Calculated properties

[r2SCAN] zinc-blende Ge0.5Si0.5 [F-43m], silver-for-germanium substitution (Ag_Ge), ordered host, defect in charge state -1 (remark: rough, as its electronic state depends on the k-points): interatomic separation r(Ag-Si) for the 3 Si atoms closest to Ag = 2.40 Å, 4th shortest Ag–Si interatomic distance = 2.42 Å